Compound, Space group, Case, Theory, Remark, Isotropic ¹³⁷Ba hyperfine coupling a [MHz], Anisotropic ¹³⁷Ba hyperfine parameter b (A∥ = a + 2b) [MHz]
monoclinic HfO2, P21/c, "(Li(i)–Ba(Hf)) defect complex, charge 0, spin 1/2, about C1 symmetry, nucleus: Ba with 8 O at 2.37 to 3.21 Å, part of the defect, 4.41 Å from the atom with the most spin", hybrid DFT (HSE06), this charge is never the stable one; the isotropic part lacks core polarization, 47.5, 16.8